Simulation summary

According to HSE06 hybrid DFT, RbTlI2Br2 [Pnna] has a net magnetization of 0.00 μB per atom.

At the r2SCAN meta-GGA level, Mo2N6W [P-62m] shows a mass density of 8.95 g cm⁻³ and a cohesive energy of 5.72 eV atom⁻¹.

At the r2SCAN meta-GGA level, AlIn5Nb [Cmcm] shows a net magnetization of 0.00 μB per atom.

According to r²SCAN+U, BiCu3F11Fr2 [Cm] has a shear modulus G of 15 GPa and an elastic modulus of 41 GPa.

At the r2SCAN meta-GGA level, Cr2Ge3MnTi3 [Amm2] shows an atomic volume of 15.1 Å³ per atom.

At the r²SCAN+DMFT at 600 K with a fixed double counting level, Co2Pd5Pt2Sn [Cmmm] (double counting: fixed, bands: r2scan, kelvin: 600) shows a proportion of states on the magnetic ions at the poorer edge of the DMFT band gap, defined as 0 if the gap is absent or set by a broad band of 0.00 %.

According to r²SCAN+U, Ni2InAlO5 [P-1] has a heat of formation of -1.99 eV atom⁻¹.

At the r2SCAN meta-GGA level, bismuth [P2_1/m] shows a mass density of 9.62 g cm⁻³, a cohesive energy of 2.25 eV atom⁻¹ and a DOS(EF) of 0.233 per eV per atom. Experimentally, Bi (R-3m) has a cohesive energy of 2.16 eV per atom. Experimentally, Bi (rhombohedral, R-3m) has a density of 9.8 g/cm³ (298 K).

At the r²SCAN+U+rVV10 level, BrCuMnS [Pmn2_1] shows a shear modulus G of 13 GPa and an elastic modulus of 36 GPa.

According to r²SCAN+rVV10, the (10-12) surface of Sr2AgCdSnBi [P3m1] has a surface energy γ of 0.79 J/m².

At the r²SCAN+U level, dichromium pentoxide [Pmmn] shows a net magnetization of 0.00 μB per atom.

At the r2SCAN meta-GGA level, strontium carbide [R-3m] shows a mass density of 3.74 g cm⁻³, a cohesive energy of 5.42 eV atom⁻¹ and a DOS(EF) of 0.372 per eV per atom. Experimentally, SrC2 (I4/mmm) has a density of 3.19 g/cm³ (pycnometry).